Simulation summary

CH₃OH* dissociation to CH₃O* + H* on PF₃/Ir(111) with 2.9 PF₃ species/nm², A = 1.03 nm²; RPBE//rev-vdW-DF2 (remark: not checked against measurements); ΔE of reaction with adsorbates at infinite separation 0.42 eV
the reaction Rh(hfac)(CO)* → Rh(hfac)* + CO* on Rh(100), hfac: hexafluoroacetylacetonate; rev-vdW-DF2 (remark: this method puts whole depositions too far uphill; a bond is so stretched that an adsorbate may be little more than its pieces); ΔE of reaction with adsorbates at infinite separation 0.27 eV
SiH₄* dissociation to SiH₃* + H* on F/Ru(0001) with 11.8 F atoms/nm², A = 1.02 nm²; r2SCAN+rVV10//rev-vdW-DF2 (remark: not checked against measurements; an adsorbed state may be short-lived); ΔE of reaction with adsorbates at infinite separation 0.31 eV